Cd2SnO4 [Pbam] by GGA-PBE => calculated widest gap near the Fermi level 0.422 eV, calculated gap between filled and empty levels 0.422 eV
TlSe-type TlInS2 [I4/mcm], (100) slab, 3.9 Å film by r²SCAN+rVV10 => surface energy 0.36 J/m2
GeSnO4 [Cmmm] by GGA-PBE => lattice constant a 6.527 Å, lattice constant b 6.645 Å, lattice constant c 3.087 Å, density 6.334 g/cm³, mean distance to the nearest neighbour 1.952 Å, shortest distance between two atoms 1.909 Å
MnFePdSi [F-43m], Pt on the Pd site (Pt_Pd), 25% Pt by GGA-PBE => density of states within about 0.4 eV of the Fermi level 0.456 states/eV per atom, spin polarisation near the Fermi level 49.04 %, net spin moment of the cell 19.74 μB, largest spin moment on one atom 3.146 μB
face-centered cubic Sc by r²SCAN => density of states within about 0.4 eV of the Fermi level 1.807 states/eV per atom, shear modulus (Hill average) 17.81 GPa, Young's modulus (Hill average) 47.85 GPa, elastic constant C11 61.61 GPa, elastic constant C12 45.65 GPa, elastic constant C44 30.22 GPa; vs experimental value: Sc (P63/mmc): shear modulus 29.4 GPa (298 K); Sc (hexagonal, P63/mmc): Young's modulus 74.4 GPa
Hf2TiCN2 [Imm2], (010) slab, 9.0 Å film by GGA-PBE => density of states within about 0.2 eV of the Fermi level 0.271 states/eV per atom
La2O2Se [P-3m1], Ti on the La site (Ti_La), 1 in 12 by r²SCAN (remark: doubtful: it includes the strain energy of another functional's geometry) => substitution energy 3.70 eV
Cs2HfCl6 [Fm-3m], (111) surface, 11.9 Å film by GGA-PBEsol => mean distance to the nearest neighbour 2.699 Å, distance between the film's outermost nuclei 8.833 Å, shortest distance between two atoms 2.436 Å